Calculated properties

When outward diffusion of H at the Ir(111) surface (the most weakly bound atom of an adsorbed layer of 15.5 H atoms/nm² (9 per cell), with the others left on the surface, from its most stable site 2.15 to 4.3 Å deep to that up to 2.15 Å deep, no tunneling) is calculated with r2SCAN+rVV10 + harmonic transition-state theory on rescaled rev-vdW-DF2 geometries and vibrations (remark: not checked against measurements), the rate constant at 200 °C expressed as log₁₀(k/s⁻¹) is 8.4, the rate constant at 300 °C expressed as log₁₀(k/s⁻¹) is 9.1 and the rate constant at 400 °C expressed as log₁₀(k/s⁻¹) is 9.5.